- MoSeTe, sheet: PBE lattice parameter a 3.320 Å, b-axis lattice constant 6.329 Å, average distance from each atom to its closest neighbor 2.619 Å, vertical distance between the top and bottom atoms 3.718 Å, mean nearest-neighbour (NN) distance of tellurium for a coordination number of 3 2.842 Å
- CuPt-ordered GaAlAs2 [R3m], (11-20) surface plane, 8.0 Å film: HSE06@PBE calculated bandgap 1.66 eV
- IrNiGe2 [Pmn21], (100) surface plane, 5.4 Å film: PBE average distance from each atom to its closest neighbor 2.408 Å, film thickness (nucleus to nucleus) 3.585 Å, min. internuclear distance 2.368 Å
- ZnHgSSe [Pmm2], Cu at the Hg position (CuHg), 1 in 8: PBE+D3(BJ) calculated energy gap between occupied and unoccupied states 0.000 eV
- CsAuO [I4/mmm]: SevenNet-l3i5 (machine-learned potential) G_Hill 8.15 GPa, Hill-averaged Young's modulus 21.88 GPa, elastic stiffness c11 37.84 GPa, elastic stiffness c12 14.10 GPa, elastic stiffness c13 15.64 GPa, elastic stiffness c33 40.94 GPa
- Sc7InN8 [C2/m], neutral missing N atom (VN) (site 3 of 3), 32-atom cell, from the pure elements: vdW-DF-cx (remark: doubtful: it includes the strain energy of another functional's geometry) formation energy 3.47 eV
- L12 Pd3Au [Pm-3m]: PBEsol (remark: doubtful) density of electronic states g(E) within roughly 0.4 eV on either side of the Fermi level 1.199 states/eV per atom
- CaBrCl [P2/m], (110) surface plane, 14.2 Å film: r²SCAN calculated bandgap 5.16 eV
- C16 Zr2Ni, (101) surface plane, 4.1 Å film: PW91 density of electronic states g(E) within roughly 0.2 eV on either side of the Fermi level 1.242 states/eV per atom
- WSSe, neutral missing S atom (VS) (site 2 of 3) in a sheet, 27-atom cell: PBE vertical distance between the top and bottom atoms 3.428 Å, mean outward relaxation of the nearest neighbours around the defect -0.037 Å, largest displacement magnitude among host-lattice atoms 0.090 Å
- NbW3Te6S2, freestanding sheet: PBEsol vacuum work function 4.95 eV
- Y2PCl3 [P4/mmm], neutral Cl interstitial, 24-atom cell: r²SCAN density of electronic states g(E) within roughly 0.4 eV on either side of the Fermi level 0.109 states/eV per atom
- Rb4Ca3CdCl12 [Im-3m]: RPBE (remark: doubtful: it includes the strain energy of another functional's geometry) energy of mixing ΔE_mix (reference states: RbCaCl3 and RbCdCl3, both in space group Pm-3m) 1.261 meV/atom
- Ti3Co3Ge2Si [P3], Al at the Ge position (AlGe) (next to 6 Co and 3 Ti), 1 in 6: PBEsol density of electronic states g(E) within roughly 0.4 eV on either side of the Fermi level 0.731 states/eV per atom
- WMoSe4 [Pmma], freestanding sheet, 4 layers: optB88-vdW IP 5.13 eV
- Hf3Zr2TiN6 [C2/m]: PBEsol density of electronic states g(E) within roughly 0.4 eV on either side of the Fermi level 0.336 states/eV per atom
- AgCuAs2Te2 [Pmn21], Br at the Te position (BrTe) (next to 3 Ag and 1 As), 1 in 8: PBE lattice parameter a 4.228 Å, b-axis lattice constant 12.99 Å, length of lattice vector c 6.058 Å, avg. dopant–NN distance (4 neighbors) 2.838 Å, relative change in volume per atom 0.243 %
- SnSi3C4 [P3m1], (11-20) surface plane, 4.8 Å film: PBE vacuum work function 4.78 eV
- In2NP [P3m1], (11-20) surface, 7.8 Å film: PBE IP 5.26 eV
- WNb3O8 [Pmmm]: PBE atomic volume 11.8 Å³/atom
- TiGeSi2N4O2 [P1]: r2SCAN+D3(BJ)-ATM energy of mixing ΔE_mix (reference states: GeSiN2O and TiSiN2O, both in space group P21) 14.81 meV/atom
- chalcopyrite MgGeAs2, (110) surface plane, 8.4 Å film: PBEsol average distance from each atom to its closest neighbor 2.447 Å, film thickness (nucleus to nucleus) 7.188 Å, min. internuclear distance 2.321 Å
- Sr3Ca [Pm-3m]: WC density of electronic states g(E) within roughly 0.4 eV on either side of the Fermi level 1.278 states/eV per atom
- LaAgAl3 [I4mm], (100) surface plane, 6.6 Å film: PBE density of electronic states g(E) within roughly 0.2 eV on either side of the Fermi level 0.559 states/eV per atom
- LiSbTe2 [P-3m1], (10-10) surface plane, 7.4 Å film: HSE06 calculated bandgap 1.54 eV
- Bi4S3Te3 [Cm], sheet, 2 layers: PBE+D3(BJ) average distance from each atom to its closest neighbor 2.912 Å, vertical distance between the top and bottom atoms 17.04 Å, average interlayer spacing 9.722 Å
- In3GaPAs3 [Pmm2], neutral antisite As on the In sublattice (AsIn) (site 1 of 3), 32-atom cell, from the pure elements: PET-OMat-S (machine-learned potential) formation energy 1.53 eV
- ullmannite-type PdSbS, Pb at the Sb position (PbSb), 1 in 8: PBE energy of substitution 0.19 eV
- Al5BN6 [P-62m]: PET-MAD-S 1.6 (machine-learned potential) (remark: doubtful: it includes the strain energy of another functional's geometry) energy of mixing ΔE_mix (reference states: BN and AlN, both in space group P-6m2) 135.4 meV/atom
- SnSi4C5 [P3m1], neutral interstitial Si (Si_i), 30-atom cell, from the pure elements: LDA (remark: doubtful: it includes the strain energy of another functional's geometry) formation energy 5.64 eV
- GeSi3C3Sn [P3m1], neutral missing Ge atom (VGe), under -1.5% of biaxial strain in the (0001) plane (on the ordered crystal's own axes), 32-atom cell: PBE (remark: doubtful) density of electronic states g(E) within roughly 0.4 eV on either side of the Fermi level 0.107 states/eV per atom
- Li4NF [I41/a]: PBEsol lattice parameter a 4.836 Å, length of lattice vector c 9.840 Å